When Nb5Ir in C2/m, monoclinic is calculated with r2SCAN, the volume is 17.3 Å³/atom.
When Mo2GaC MAX phase is calculated with PBEsol, the volume is 13.0 Å³/atom.
We ran LDA on Ni3In2Bi in P6/mmm, hexagonal (under biaxial strain of +2.25% in the (0001) plane) and found that its volume is 17.3 Å³/atom.
We ran PBEsol on Ag2CuAl2 in I4/mmm, tetragonal and found that its volume is 15.3 Å³/atom.
We ran r2SCAN on CoGaO3 in P6_3/mmc, hexagonal and found that its volume is 9.7 Å³/atom.
We ran r2SCAN on ordered InAs0.875Sb0.125 in P-4m2, tetragonal (under biaxial strain of +2.4% in the (001) plane) and found that its volume is 29.9 Å³/atom.
We ran EAM (force field) on CuNiPt2 in P-1 and found that its volume is 12.7 Å³/atom.
When ErSBr in Pmmn is calculated with r²SCAN+D3(BJ), the volume is 28.6 Å³/atom.
We ran HSE06 on SrCaZr3O8 in Cm and found that its volume is 14.8 Å³/atom.
We ran PET-OMat-S (machine-learned potential) on Ru3Ni3Ge2Si2 in Cm, monoclinic and found that its volume is 14.1 Å³/atom.
When KBiSeTe in R3m, rhombohedral is calculated with PBEsol, the volume is 32.7 Å³/atom.
When Tl3CdBi in P2_1/m, monoclinic is calculated with SevenNet-l3i5 (machine-learned potential), the volume is 31.1 Å³/atom.